First-principles data

## (11-20) ordered InP0.25Sb0.75 surface [R3m], 4.5 Å film
PET-OMAD-S (machine-learned potential) results
surface energy: 0.38 J/m^2

## (11-20) RaSb2O6 surface [P-31m], 8.0 Å film
r2SCAN+D4 results
conduction band minimum below the vacuum level: 4.39 eV